Computed values

LAK on r2SCAN geometries run on a-InZnO (In:Zn = 1:3), O atom (bonded to 2 In and 2 Zn at 1.93 to 2.16 Å), defect-free, quenched sample 2 (remark: such values missed their lab check; a learned potential made the glass) finished: electric quadrupole coupling constant C_Q of the O-17 nucleus = -1.55 MHz
HSE06 on r2SCAN geometries run on amorphous phase of InGaZnO4 (270 K/ps quench), O atom (bonded to 1 In and 2 Ga; 3.05 Å from the defect) at interstitial H (charge +1; as a hydroxyl; nearest metals Ga at 2.3 Å, Zn at 2.5 Å, Zn at 2.7 Å, In at 2.8 Å and In at 3.5 Å) (remark: such values missed their lab check; a learned potential made the glass; includes a lasting rearrangement of the glass) finished: electric quadrupole coupling constant C_Q of the O-17 nucleus = 5.75 MHz
r²SCAN run on a-In–Ga–Zn–O with cation ratio In:Ga:Zn = 4:1:1, O atom (bonded to 4 In at 2.15 to 2.19 Å), defect-free, quenched sample 4 (remark: such values missed their lab check; a learned potential made the glass) finished: electric quadrupole coupling constant C_Q of the O-17 nucleus = 1.34 MHz, asymmetry ηQ of the quadrupole coupling tensor = 0.58
LAK on r2SCAN geometries run on a-In–Ga–Zn–O with cation ratio In:Ga:Zn = 4:2:3, O atom (bonded to 4 In; to 3 In without the defect; 2.76 Å from the defect) at interstitial H (charge -1; as H on metal; nearest metals In at 1.8 Å, Zn at 2.3 Å, In at 2.8 Å, Zn at 3.0 Å and Zn at 3.1 Å) (remark: such values missed their lab check; a learned potential made the glass; usually not the lowest form at this charge; the sign means little, as η is near 1) finished: electric quadrupole coupling constant C_Q of the O-17 nucleus = 1.05 MHz
r2SCAN with semicore states run on amorphous In-Ga-Zn oxide (In:Ga:Zn = 2:1:1), O atom (bonded to 2 In, 1 Ga and 1 Zn at 1.84 to 2.21 Å), defect-free, quenched sample 4 (remark: such values missed their lab check; a learned potential made the glass) finished: electric quadrupole coupling constant C_Q of the O-17 nucleus = -2.60 MHz
r²SCAN run on a-In–Ga–Zn–O with cation ratio In:Ga:Zn = 2:1:2, O atom (bonded to 3 In and 1 Zn at 1.93 to 2.41 Å), defect-free, quenched sample 2 (remark: such values missed their lab check; a learned potential made the glass) finished: electric quadrupole coupling constant C_Q of the O-17 nucleus = 3.68 MHz, asymmetry ηQ of the quadrupole coupling tensor = 0.53
r²SCAN run on a-In–Ga–Zn–O with cation ratio In:Ga:Zn = 1:3:2, O atom (bonded to 2 Ga and 1 Zn; 3.78 Å from the defect) at an O vacancy holding one H (charge +1; as H on metal; the missing O was bonded to 3 Ga; nearest metals Ga at 1.7 Å, Ga at 1.9 Å, Ga at 2.0 Å, Zn at 3.5 Å and Zn at 3.5 Å) (remark: such values missed their lab check; a learned potential made the glass) finished: electric quadrupole coupling constant C_Q of the O-17 nucleus = 5.58 MHz, asymmetry ηQ of the quadrupole coupling tensor = 0.78
LAK on r2SCAN geometries run on a-InZnO (In:Zn = 5:1), O atom (neighbours In at 2.05 Å (which has 4 O), In at 2.06 Å (6 O), In at 2.07 Å (6 O); 2.53 Å from the defect) at interstitial H (charge -1; as H on metal; nearest metals Zn at 1.6 Å, In at 1.9 Å, In at 2.9 Å, Zn at 3.1 Å and In at 3.5 Å) (remark: such values missed their lab check; a learned potential made the glass; usually not the lowest form at this charge) finished: electric quadrupole coupling constant C_Q of the O-17 nucleus = 5.27 MHz, asymmetry ηQ of the quadrupole coupling tensor = 0.03
LAK on r2SCAN geometries run on amorphous In-Zn oxide (In:Zn = 2:1), O atom (neighbours Zn at 1.93 Å (which has 4 O), In at 2.18 Å (5 O), In at 2.22 Å (5 O), In at 2.44 Å (6 O); 2.55 Å from the defect) at interstitial H (charge -1; as H on metal; nearest metals In at 1.9 Å, In at 2.1 Å, In at 3.6 Å, In at 3.7 Å and In at 3.8 Å) (remark: such values missed their lab check; a learned potential made the glass; usually not the lowest form at this charge) finished: electric quadrupole coupling constant C_Q of the O-17 nucleus = -2.72 MHz, asymmetry ηQ of the quadrupole coupling tensor = 0.84
LAK on r2SCAN geometries run on a-In–Ga–Zn–O with cation ratio In:Ga:Zn = 10:1:1, O atom (bonded to 4 In; 4.00 Å from the defect) at interstitial H (charge -1; as H on metal; nearest metals In at 2.0 Å, In at 2.0 Å, In at 2.5 Å, In at 3.0 Å and Zn at 3.1 Å) (remark: such values missed their lab check; a learned potential made the glass; usually not the lowest form at this charge) finished: electric quadrupole coupling constant C_Q of the O-17 nucleus = 3.76 MHz
HSE06 on r2SCAN geometries run on In2O3 with an amorphous structure, O atom (bonded to 4 In at 2.11 to 2.30 Å) (the lower in coupling of 2 such), defect-free, quenched sample 3 (remark: such values missed their lab check; a learned potential made the glass) finished: electric quadrupole coupling constant C_Q of the O-17 nucleus = 2.37 MHz
HSE06 on r2SCAN geometries run on amorphous In-Ga-Zn oxide (In:Ga:Zn = 1:1:4), O atom (bonded to 1 Ga and 3 Zn; to 1 In, 1 Ga and 2 Zn without the defect; 3.53 Å from the defect) at interstitial H (charge +1; as a hydroxyl; nearest metals Zn at 2.3 Å, Zn at 2.4 Å, Zn at 2.4 Å, Zn at 2.6 Å and Zn at 2.7 Å) (remark: such values missed their lab check; a learned potential made the glass; includes a lasting rearrangement of the glass) finished: electric quadrupole coupling constant C_Q of the O-17 nucleus = 3.43 MHz
HSE06 on r2SCAN geometries run on a-In–Ga–Zn–O with cation ratio In:Ga:Zn = 1:4:1, O atom (bonded to 1 In and 3 Ga; to 1 In and 2 Ga without the defect; 3.03 Å from the defect) at an O vacancy holding one H (charge -1; as H on metal; the missing O was bonded to 3 Ga; nearest metals Ga at 1.8 Å, Ga at 2.2 Å, Ga at 2.4 Å, Ga at 2.8 Å and Zn at 3.2 Å) (remark: such values missed their lab check; a learned potential made the glass; it may ionize in a larger cell; metals trap two of the electrons, and in HSE06 such forms are almost never as stable as charge +1) finished: electric quadrupole coupling constant C_Q of the O-17 nucleus = 5.34 MHz
HSE06 on r2SCAN geometries run on a-In–Ga–Zn–O with cation ratio In:Ga:Zn = 1:3:6, O atom (bonded to 2 In and 2 Zn; 3.48 Å from the defect) at an O vacancy holding two H (charge 0; as two H on metals; the missing O was bonded to 1 Ga and 3 Zn; nearest metals Zn at 2.0 Å, Zn at 2.1 Å, Ga at 2.6 Å, Zn at 2.8 Å and Zn at 3.3 Å) (remark: such values missed their lab check; a learned potential made the glass) finished: electric quadrupole coupling constant C_Q of the O-17 nucleus = 2.18 MHz
r²SCAN run on a-In–Ga–Zn–O with cation ratio In:Ga:Zn = 5:1:6, O atom (bonded to 1 In and 3 Zn; 2.75 Å from the defect) at interstitial H (charge -1; as H on metal; nearest metals Zn at 1.7 Å, Zn at 1.8 Å, In at 2.6 Å, In at 2.9 Å and Ga at 3.0 Å) (remark: such values missed their lab check; a learned potential made the glass; usually not the lowest form at this charge; the sign means little, as η is near 1) finished: electric quadrupole coupling constant C_Q of the O-17 nucleus = -2.59 MHz, asymmetry ηQ of the quadrupole coupling tensor = 0.94
LAK on r2SCAN geometries run on a-In–Ga–Zn–O with cation ratio In:Ga:Zn = 1:1:2, O atom (bonded to 1 In, 2 Ga and 1 Zn; to 1 In and 2 Ga without the defect; 3.02 Å from the defect) at interstitial H (charge -1; as H on metal; nearest metals Zn at 1.7 Å, In at 1.9 Å, Ga at 2.9 Å, Zn at 3.4 Å and Zn at 3.5 Å) (remark: such values missed their lab check; a learned potential made the glass; usually not the lowest form at this charge) finished: electric quadrupole coupling constant C_Q of the O-17 nucleus = 3.11 MHz
LAK on r2SCAN geometries run on amorphous In-Ga oxide (In:Ga = 1:1), O atom (bonded to 2 In and 1 Ga; 3.18 Å from the defect) at an O vacancy (charge +2; the missing O was bonded to 3 In and 1 Ga; nearest metals Ga at 2.0 Å, In at 2.3 Å, In at 2.5 Å, In at 2.7 Å and In at 3.3 Å) (remark: such values missed their lab check; a learned potential made the glass) finished: electric quadrupole coupling constant C_Q of the O-17 nucleus = 5.34 MHz
HSE06 on r2SCAN geometries run on Ga2O3 with an amorphous structure, O atom (of a hydroxyl; neighbours Ga at 1.78 Å (which has 4 O); H at 0.978 Å; 0.98 Å from the defect) at interstitial H (charge -1; as a hydroxyl; nearest metals Ga at 2.4 Å, Ga at 2.7 Å, Ga at 2.8 Å, Ga at 2.9 Å and Ga at 3.1 Å) (remark: such values missed their lab check; a learned potential made the glass; metals trap two of the electrons, and in HSE06 such forms are almost never as stable as charge +1) finished: electric quadrupole coupling constant C_Q of the O-17 nucleus = 7.07 MHz, asymmetry ηQ of the quadrupole coupling tensor = 0.78
r²SCAN run on a-In–Ga–Zn–O with cation ratio In:Ga:Zn = 2:3:1, O atom (bonded to 2 In, 1 Ga and 1 Zn; 3.94 Å from the defect) at an O vacancy (charge 0; the missing O was bonded to 1 In and 2 Ga; nearest metals Ga at 1.4 Å, Ga at 1.7 Å, In at 2.3 Å, Ga at 3.5 Å and Zn at 3.6 Å) (remark: such values missed their lab check; a learned potential made the glass; the sign means little, as η is near 1) finished: electric quadrupole coupling constant C_Q of the O-17 nucleus = -2.27 MHz, asymmetry ηQ of the quadrupole coupling tensor = 0.96
r²SCAN run on a-InGaO (In:Ga = 1:2), O atom (bonded to 1 In and 2 Ga; 3.05 Å from the defect) at interstitial H (charge -1; as a hydroxyl; nearest metals Ga at 2.3 Å, Ga at 2.6 Å, Ga at 2.7 Å, In at 2.8 Å and Ga at 3.1 Å) (remark: such values missed their lab check; a learned potential made the glass; metals trap two of the electrons, and in HSE06 such forms are almost never as stable as charge +1; includes a lasting rearrangement of the glass) finished: electric quadrupole coupling constant C_Q of the O-17 nucleus = 5.28 MHz, asymmetry ηQ of the quadrupole coupling tensor = 0.56
LAK on r2SCAN geometries run on a-GaZnO (Ga:Zn = 2:1), O atom (bonded to 3 Ga at 1.80 to 2.17 Å), defect-free, quenched sample 1 (remark: such values missed their lab check; a learned potential made the glass) finished: electric quadrupole coupling constant C_Q of the O-17 nucleus = 5.02 MHz
LAK on r2SCAN geometries run on a-InZnO (In:Zn = 1:1), O atom (bonded to 3 In and 1 Zn; 3.61 Å from the defect) at an O vacancy holding two H (charge 0; as two H on metals; the missing O was bonded to 2 In and 1 Zn; nearest metals Zn at 1.9 Å, In at 2.0 Å, In at 2.1 Å, In at 3.1 Å and In at 3.4 Å) (remark: such values missed their lab check; a learned potential made the glass; includes a lasting rearrangement of the glass) finished: electric quadrupole coupling constant C_Q of the O-17 nucleus = 1.62 MHz
LAK on r2SCAN geometries run on a-In–Ga–Zn–O with cation ratio In:Ga:Zn = 5:1:3, O atom (bonded to 2 In, 1 Ga and 1 Zn at 1.84 to 2.21 Å), defect-free, quenched sample 1 (remark: such values missed their lab check; a learned potential made the glass) finished: electric quadrupole coupling constant C_Q of the O-17 nucleus = -2.34 MHz
LAK on r2SCAN geometries run on a-In–Ga–Zn–O with cation ratio In:Ga:Zn = 2:1:3, O atom (bonded to 2 In and 1 Ga at 1.82 to 2.17 Å), defect-free, quenched sample 2 (remark: such values missed their lab check; a learned potential made the glass) finished: electric quadrupole coupling constant C_Q of the O-17 nucleus = 4.34 MHz
LAK on r2SCAN geometries run on a-In–Ga–Zn–O with cation ratio In:Ga:Zn = 3:2:1, O atom (bonded to 3 In; 3.93 Å from the defect) at an O vacancy holding one H (charge -1; as H on metal; the missing O was bonded to 2 In and 1 Zn; nearest metals In at 2.0 Å, Zn at 2.3 Å, In at 2.5 Å, Ga at 2.8 Å and Ga at 3.4 Å) (remark: such values missed their lab check; a learned potential made the glass; it may ionize in a larger cell; metals trap two of the electrons, and in HSE06 such forms are almost never as stable as charge +1) finished: electric quadrupole coupling constant C_Q of the O-17 nucleus = 4.11 MHz